DFT results

## SrNiSi3 (space group I4mm), r2SCAN structure
r2SCAN + Boltzmann transport with a constant relaxation time results
remark: this method missed its lab check on Hall coefficients for a constant mean free path
ordinary RH at 295 K (H ∥ a, low-field limit, negative if electron-like): 2.16 ×10⁻¹⁰ m³/C
ordinary Hall coefficient R0 in the low-field limit (T = 295 K, H ∥ c, negative for electrons): 2.50 ×10⁻¹⁰ m³/C
295 K ordinary Hall coeff. (low field, avg. over directions, − for electrons, + for holes): 2.27 ×10⁻¹⁰ m³/C

## ScPt2Sn (space group Fm-3m), r2SCAN structure
r2SCAN + spin-orbit coupling + Boltzmann transport with a constant mean free path results
remark: the same calculation in r2SCAN missed its lab check; the lattice has imaginary phonons at 295 K in one or more functionals
ordinary low-field Hall coefficient RH at 295 K (negative for electrons): 0.067 ×10⁻¹⁰ m³/C

## RuScP (space group P-62m, #189), r2SCAN structure
LAK + Boltzmann transport with a constant relaxation time results
remark: the same calculation in r2SCAN missed its lab check on Hall coefficients for a constant mean free path; so anisotropic that a polycrystal's value can lie far from the mean
ordinary RH at 295 K (H ∥ a, low-field limit, negative if electron-like): -0.375 ×10⁻¹⁰ m³/C
ordinary Hall coefficient R0 in the low-field limit (T = 295 K, H ∥ c, negative for electrons): 42.7 ×10⁻¹⁰ m³/C
295 K ordinary Hall coeff. (low field, avg. over directions, − for electrons, + for holes): 14.0 ×10⁻¹⁰ m³/C

## AuYGe (space group P63mc, #186), r2SCAN structure
PBEsol + Boltzmann transport with a constant mean free path results
remark: the same calculation in r2SCAN missed its lab check; the mean Hall coefficient's sign depends on the scattering that is assumed; so anisotropic that a polycrystal's value can lie far from the mean
ordinary RH at 295 K (H ∥ a, low-field limit, negative if electron-like): -49.2 ×10⁻¹⁰ m³/C
ordinary Hall coefficient R0 in the low-field limit (T = 295 K, H ∥ c, negative for electrons): -7.00 ×10⁻¹⁰ m³/C
295 K ordinary Hall coeff. (low field, avg. over directions, − for electrons, + for holes): -35.1 ×10⁻¹⁰ m³/C

## SnNi2Zr2 (space group P4/mbm, #127), r2SCAN structure
HSE06 + Boltzmann transport with a constant relaxation time results
remark: the same calculation in r2SCAN missed its lab check on Hall coefficients for a constant mean free path; the mean Hall coefficient's sign depends on the scattering that is assumed; so anisotropic that a polycrystal's value can lie far from the mean
ordinary RH at 295 K (H ∥ a, low-field limit, negative if electron-like): 2.41 ×10⁻¹⁰ m³/C
ordinary Hall coefficient R0 in the low-field limit (T = 295 K, H ∥ c, negative for electrons): 1.65 ×10⁻¹⁰ m³/C
295 K ordinary Hall coeff. (low field, avg. over directions, − for electrons, + for holes): 2.15 ×10⁻¹⁰ m³/C

## B1 ScS, r2SCAN structure
r2SCAN + Boltzmann transport with a constant relaxation time results
remark: this method missed its lab check on Hall coefficients for a constant mean free path
ordinary low-field Hall coefficient RH at 295 K (negative for electrons): -1.77 ×10⁻¹⁰ m³/C

## Ni2ZrAl (space group Fm-3m), r2SCAN structure
LAK + Boltzmann transport with a constant mean free path results
remark: the same calculation in r2SCAN missed its lab check; the lattice has imaginary phonons at 295 K in one or more functionals
ordinary low-field Hall coefficient RH at 295 K (negative for electrons): 0.030 ×10⁻¹⁰ m³/C

## Ta5Ge3B (space group P63/mcm, #193), r2SCAN structure
LAK + Boltzmann transport with a constant mean free path results
remark: the same calculation in r2SCAN missed its lab check; a component's sign depends on the scattering that is assumed
ordinary RH at 295 K (H ∥ a, low-field limit, negative if electron-like): -2.17 ×10⁻¹⁰ m³/C
ordinary Hall coefficient R0 in the low-field limit (T = 295 K, H ∥ c, negative for electrons): 2.25 ×10⁻¹⁰ m³/C
295 K ordinary Hall coeff. (low field, avg. over directions, − for electrons, + for holes): -0.695 ×10⁻¹⁰ m³/C

## B20 SnRh, r2SCAN structure
HSE06 + Boltzmann transport with a constant mean free path results
remark: the same calculation in r2SCAN missed its lab check; the mean Hall coefficient's sign depends on the scattering that is assumed
ordinary low-field Hall coefficient RH at 295 K (negative for electrons): 28.3 ×10⁻¹⁰ m³/C

## Pb3Ba5 (space group I4/mcm, #140), r2SCAN structure
HSE06 + Boltzmann transport with a constant relaxation time results
remark: the same calculation in r2SCAN missed its lab check on Hall coefficients for a constant mean free path; the structure isn't fully relaxed; its Fermi surface is small, so slight doping could change this greatly; so anisotropic that a polycrystal's value can lie far from the mean
ordinary RH at 295 K (H ∥ a, low-field limit, negative if electron-like): -193 ×10⁻¹⁰ m³/C
ordinary Hall coefficient R0 in the low-field limit (T = 295 K, H ∥ c, negative for electrons): 148 ×10⁻¹⁰ m³/C
295 K ordinary Hall coeff. (low field, avg. over directions, − for electrons, + for holes): -79.2 ×10⁻¹⁰ m³/C

## SrCu2Si2 (space group I4/mmm), r2SCAN structure
r2SCAN + Boltzmann transport with a constant mean free path results
remark: this method missed its lab check; the bands' parts of the mean Hall coefficient nearly cancel, so unequal scattering could change even its sign
ordinary RH at 295 K (H ∥ a, low-field limit, negative if electron-like): 0.586 ×10⁻¹⁰ m³/C
ordinary Hall coefficient R0 in the low-field limit (T = 295 K, H ∥ c, negative for electrons): -0.163 ×10⁻¹⁰ m³/C
295 K ordinary Hall coeff. (low field, avg. over directions, − for electrons, + for holes): 0.336 ×10⁻¹⁰ m³/C

## NiTaP (space group Pnma, #62), r2SCAN structure, axes b < a < c
r2SCAN + spin-orbit coupling + Boltzmann transport with a constant mean free path results
remark: the same calculation in r2SCAN missed its lab check
ordinary RH at 295 K (H ∥ a, low-field limit, negative if electron-like): 48.7 ×10⁻¹⁰ m³/C
initial slope dρ_H/dB of the ordinary Hall resistivity for B ∥ b at 295 K (negative if electron-like): 44.1 ×10⁻¹⁰ m³/C
ordinary Hall coefficient R0 in the low-field limit (T = 295 K, H ∥ c, negative for electrons): -32.4 ×10⁻¹⁰ m³/C
295 K ordinary Hall coeff. (low field, avg. over directions, − for electrons, + for holes): 20.2 ×10⁻¹⁰ m³/C